Calculated properties

We ran r2SCAN+rVV10 on KVO2F2 (P21/m) and found that its net magnetic moment μ is 0.0 μB/atom. When MgIn2O4 (Imma) is calculated with hybrid DFT (HSE06), the formation energy from the elements is -1.9 eV atom⁻¹. We ran PBEsol, with the gap widened to HSE06's on rutile GeO2 (#136) (carriers: electrons) and found that its electronic dielectric constant with a scissor shift to the HSE06 band gap is 3.9 and its static permittivity ε_s (HSE06-corrected band gap) is 14.0. When LiAlSi (P4/nmm) is calculated with DFT (r2SCAN), the formation energy from the elements is -0.2 eV atom⁻¹.